Calculated properties

| compound | case | method | mean distance from O to 3 Ga neighbours (for the defect's O, 64-site cell, one k-point) [Å] |
|---|---|---|---|
| zinc-blende gallium phosphide | O_P center, +1 charge state, C_3v configuration | HSE06 at r2SCAN's lattice | 2.019 |